According to PET-OMat-S (machine-learned potential), rhombohedral LiGeP [#160] has a lowest optical phonon at the zone centre (negative if imaginary) of 175.9 cm⁻¹.
At the SevenNet-0 (machine-learned potential) level, orthorhombic La2NiAgGe4 [#38] shows a lowest optical phonon at the zone centre (negative if imaginary) of 49.93 cm⁻¹.
According to SevenNet-l3i5 (machine-learned potential), monoclinic Ta2Ni7 [#12] has a lowest optical phonon at the zone centre (negative if imaginary) of -56.31 cm⁻¹.
According to rVV10, cubic CSe2 [#205] (at 6 gigapascals) has a lowest optical phonon at the zone centre (negative if imaginary) of 43.01 cm⁻¹.
At the r²SCAN level, Ti2Cu4Ni2B [I4/mmm] shows a lowest optical phonon at the zone centre (negative if imaginary) of -64.17 cm⁻¹.
According to PBEsol, 84R-SiC has a lowest optical phonon at the zone centre (negative if imaginary) of 33.05 cm⁻¹.
At the SevenNet-l3i5 (machine-learned potential) level, hexagonal CoNiCu2 [#187] shows a lowest optical phonon at the zone centre (negative if imaginary) of 41.56 cm⁻¹.
At the SevenNet-l3i5 (machine-learned potential) level, trigonal TiMoCo8Al2 [#156] shows a lowest optical phonon at the zone centre (negative if imaginary) of -43.20 cm⁻¹.
According to PET-OMat-S (machine-learned potential), orthorhombic Pb2Ge2SSe3 [#65] has a lowest optical phonon at the zone centre (negative if imaginary) of -162.1 cm⁻¹.
According to PET-OMat-S (machine-learned potential), tetragonal Ti2Mn2Pt2AlGe [#115] has a lowest optical phonon at the zone centre (negative if imaginary) of 93.68 cm⁻¹.
At the r2SCAN+rVV10 level, C6H8Cl2N2Ni [P2/c] (at 4.5 GPa) shows a lowest optical phonon at the zone centre (negative if imaginary) of -37.08 cm⁻¹.
According to PBEsol, orthorhombic TiMoGe2Si2 [#22] has a lowest optical phonon at the zone centre (negative if imaginary) of 120.8 cm⁻¹.
According to PBEsol, KBaP [F-43m] has a lowest optical phonon at the zone centre (negative if imaginary) of 116.8 cm⁻¹ and a birefringence (extraordinary less ordinary index) of 0.000.
According to SevenNet-l3i5 (machine-learned potential), orthorhombic TaTi2 [#65] (remark: doubtful: it relaxed to a cell whose proportions differ from the given one's by over 8%) has a lowest optical phonon at the zone centre (negative if imaginary) of 26.56 cm⁻¹.
According to PET-OMat-S (machine-learned potential), ZrPdNiAl [P-6m2] has a lowest optical phonon at the zone centre (negative if imaginary) of 94.85 cm⁻¹.
At the MACE-MPA-0 (machine-learned potential) level, Pt12AlSi3 [P4/mmm] shows a lowest optical phonon at the zone centre (negative if imaginary) of -90.14 cm⁻¹.